## WMo in Fd-3m, neutral W vacancy
r²SCAN results
neutral vacancy formation energy E_f for the highest-electronegativity element: 3.39 eV
vacancy-induced change in total magnetic moment: 0.00 Bohr magnetons